Computed values

* 4H-SiC, F interstitial neighboring substitutional Al on the Si site, at a hexagonal (h) Si lattice site, total spin moment 1 μB in the -1 charge state and 0 μB in the -2 charge state: HSE06 + one-dimensional multiphonon theory (remark: one charge is never the lowest (negative U); the pair isn't bound at some charges; such values missed their lab check badly, and real capture can be far faster) electron-capture cross section of the -1 charge state at room temperature, direct multiphonon process 1.6e-19 cm², electron-capture cross section of the -1 charge state at 150 K, direct multiphonon process 1.2e-20 cm², electron-capture cross section of the -1 charge state at 450 K, direct multiphonon process 7.4e-19 cm², C_n (300 K, direct multiphonon capture, defect charge q = -1 before capture) 3.1e-12 cm³/s, thermal activation energy of σ_n near 300 K, electron capture at q = -1 0.10 eV
* ordered Hf0.5Zr0.5O2 in Pc, substitutional C on the O site, O site, 1 Hf + 2 Zr neighbours at a mean 2.11 Å, net moment 0 μB at charge 0 and 1 μB at charge -1, metastable form at charge -1: r2SCAN + one-dimensional multiphonon theory with HSE06 coupling (remark: one charge is never the lowest (negative U); a lower electronic state was found; one vibration describes it poorly; from an extrapolated curve; other routes probably dominate; such values missed their lab check badly, and real capture can be far faster) electron-capture cross section of the 0 charge state at room temperature, direct multiphonon process 4.5e-18 cm²